r2SCAN meta-GGA gives a-ZrO<sub>2</sub> covered by Re<sub>3</sub>Hf (remark: a learned potential made the glass) a workfunction of the detached gate metal of 3.81 eV and an unrelaxed work of separation of 3.51 J/m^2.